Calculated properties

With DFT-r2SCAN, we obtain for LiCaVO4 (Cmcm) a hole effective mass along [100] of 1.3 m_0, a hole effective mass along [001] of 8.0 m_0 and a b-axis hole effective mass of 13 m_0.
With DFT-r2SCAN, we obtain for B₉Ba₃O₁₈Sc (P6₃/m) a hole effective mass in the ab plane of 3.9 m_0.
With r²SCAN+rVV10, we obtain for BrHfI₅Rb₂ (I4mm) a hole effective mass in the ab plane of 1.3 m_0 and a hole effective mass along [001] of 0.70 m_0.
With r²SCAN+U, we obtain for Ce₃CmV₄O₁₆ (C222) a hole effective mass along [100] of 4.6 m_0.
Calculations on As₂CaSr (P6̄2m) with r²SCAN+rVV10 yield a hole effective mass in the ab plane of 0.69 m_0 and a hole effective mass along [001] of 0.44 m_0.
With r²SCAN+rVV10, we obtain for Ag₂Se₃Si (Cc) an effective hole mass along a direction tilted 3° from the normal to the b–c plane of 1.1 m_0, a b-axis hole effective mass of 2.5 m_0 and an effective mass of holes at 3° to the c-axis of 4.0 m_0.
Calculations on At₂Dy₂Si (R3̄m) with r²SCAN+rVV10 yield a hole effective mass in the ab plane of 0.47 m_0 and a hole effective mass along [001] of 4.2 m_0.
With r²SCAN+rVV10, we obtain for CH₈BeF₄LiNO (P2₁/c) a b-axis hole effective mass of 9.2 m_0.